[GGA-PBE] rhombohedral Ba3Al3SiGe2 (space group R32): density of states within about 0.4 eV of the Fermi level = 0.528 states/eV per atom, energy of mixing from BaAlGe and BaAlSi in the P-6m2 structure = -0.044 meV/atom
[GGA-PBE] orthorhombic Au2Ag7InSn2 (space group Amm2): density of states within about 0.4 eV of the Fermi level = 0.286 states/eV per atom
[r²SCAN] Ti3WC2 (space group Ima2), neutral Ti-on-W antisite, 24-atom cell: density of states within about 0.4 eV of the Fermi level = 0.593 states/eV per atom
[rev-vdW-DF2] hexagonal TaMoSe4 (space group P-6m2), neutral Se-on-Ta antisite defect (Se_Ta), supercell of 24 atoms: density of states within about 0.4 eV of the Fermi level = 0.216 states/eV per atom
[GGA-PBE] fluorite-type nickel disilicide, Zn at the Ni position (Zn_Ni), 12.5% Zn-doped: density of states within about 0.4 eV of the Fermi level = 0.318 states/eV per atom
[GGA-PBE] CrAs (space group Pnma), (010) surface, 3.6 Å film: density of states within about 0.4 eV of the Fermi level = 0.615 states/eV per atom, spin polarisation near the Fermi level = 31.72 %, largest spin moment on one atom = 2.607 μB
[r²SCAN] NbMo3S8 (space group Pmm2), P substituting for S (site 3 of 4), 12.5% P (remark: doubtful): density of states within about 0.4 eV of the Fermi level = 0.379 states/eV per atom
[rev-vdW-DF2] HfZrS2Te2 (space group Pm): density of states within about 0.4 eV of the Fermi level = 0.293 states/eV per atom
[r²SCAN] cubic FePtNi6 (space group Fm-3m): density of states within about 0.4 eV of the Fermi level = 0.819 states/eV per atom, spin polarisation near the Fermi level = -62.01 %, largest spin moment on one atom = 3.272 μB
[optB88-vdW] A15 Cr3Ge, neutral Ge vacancy (V_Ge), supercell of 32 atoms: density of states within about 0.4 eV of the Fermi level = 0.786 states/eV per atom
[GGA-PBEsol] rhombohedral PtBiSb (space group R3), In at the Bi position (In_Bi) (site 1 of 2), 25% In-doped: density of states within about 0.4 eV of the Fermi level = 0.442 states/eV per atom
[LDA] MoVS4, sheet: density of states within about 0.4 eV of the Fermi level = 0.496 states/eV per atom
[AM05] Mo2CuNiAl8 (space group P4/mmm), neutral Ni-on-Mo antisite (next to 8 Al and 2 Cu), 24-atom cell: density of states within about 0.4 eV of the Fermi level = 0.352 states/eV per atom
[GGA-PBE] hexagonal Be4MnRu (space group P63mc), neutral Be-on-Ru antisite defect (Be_Ru), supercell of 36 atoms: density of states within about 0.4 eV of the Fermi level = 0.415 states/eV per atom, spin polarisation near the Fermi level = 17.01 %, net spin moment of the cell = 16.91 μB, largest spin moment on one atom = 2.718 μB
[r²SCAN] monteponite (cadmium(II) oxide): density of states within about 0.4 eV of the Fermi level = 0.024 states/eV per atom
[PBE+D3(BJ)] α-stannous oxide (space group P4/nmm), Ga at the Sn position (Ga_Sn), (001)-oriented, in-plane biaxial strain of -0.75%, 1 of 16 sites doped: density of states within about 0.4 eV of the Fermi level = 0.095 states/eV per atom